clean copper (111) surface, diethyl disulfide adsorbed, slab cell with a surface area of 0.88 nm² by r²SCAN+rVV10 (remark: crowded by its periodic images) → shortest distance from the molecule's S to the surface's Cu 2.32 Å, net Bader charge of the adsorbed molecule 0.06 e